| Formula | Symmetry | System | Theory | Remark | Result |
|---|---|---|---|---|---|
| MgMn₄O₈ | R3̄m | - | LDA | - | density of states within about 0.4 eV of the Fermi energy 0.391 states/eV per atom; electron spin polarization in an energy window around EF -94.30 %; largest single-site spin moment (m_max) 2.267 μB |
| Pd₄Y₃ | R3̄ | +3% [0001] uniaxial strain | PBEsol | - | density of states within about 0.4 eV of the Fermi energy 0.528 states/eV per atom; strain energy 5.460 meV per atom; axial stress under uniaxial loading (tensile positive) 2.889 GPa |
| Cu₅In₃O₄ | Cm | at 1.5 GPa | PBE | doubtful | density of states within about 0.4 eV of the Fermi energy 0.197 states/eV per atom |
| Al₃N₆NbZr₂ | P3m1 | - | revPBE | - | density of states within about 0.4 eV of the Fermi energy 0.189 states/eV per atom |
| Fe2PCl | P4mm | - | PBE | doubtful | density of states within about 0.4 eV of the Fermi energy 0.774 states/eV per atom |
| Nb2TiMoS8 | Cm | - | r2SCAN | - | density of states within about 0.4 eV of the Fermi energy 0.327 states/eV per atom |
| BaPb₃ | R3̄m | - | PBE | - | density of states within about 0.4 eV of the Fermi energy 0.467 states/eV per atom |
| Mo₂ReS₈Ta | Pmm2 | - | r2SCAN+D3(BJ) | - | density of states within about 0.4 eV of the Fermi energy 0.363 states/eV per atom |